In experiments on F6MnNi (R-3), the saturation moment per atom is 0.569 μB (LiSbF6 type, 4.2 K, magnetization vs 1/H).
Q: What does LDA+U give for F6MnNi (space group R-3)?
A: The net magnetization is 0.62 μB/atom.

Q: What does PBEsol give for GeMn4Sc4Si3 (space group Pm)?
A: The net magnetization is 0.45 μB/atom.